hydroxylated α-Al2O3(0001), with 15.3 bridging OH per nm², Cl atom (in Cl2Ti; bonded to Ti; accepting an H bond from O; one of 2 alike) of the adsorbed product of the step O-H* + O-TiCl3* → (O)2TiCl2* + HCl (earlier: TiCl4 binds at O-H and loses Cl as HCl), coverage 0.73 per nm²
functional: PBEsol ΔSCF on r²SCAN+rVV10 geometries
remark: not checked against measurements; the product may have lower forms
Cl 2p3/2 BE shift (reference: Cl attached to Ti in TiCl4 vapor): -3.67 eV